Simulation summary

According to r²SCAN, interstitial H near the interface of HfO2 on Ga-terminated GaAs(001) (5.4 Å into the GaAs from interface 2, the lower cation-terminated (001) face of GaAs against HfO2, bonded to 1 As + 1 Ga at charge +1, bonded to 1 Ga at charge -1) (remark: one site in one model; one charge is only metastable; the same calculation in HSE06 missed its lab check) has a (+1/0) charge transition level above the VBM of GaAs of 0.90 eV.